compound & symmetry & system & method & Tc (anisotropic Eliashberg, r2SCAN, any SOC correction included) [K] \\
\hline
In8CuMo2 & P4/mmm & spin-orbit: if heavy & anisotropic Eliashberg theory in r²SCAN & 0.0 \\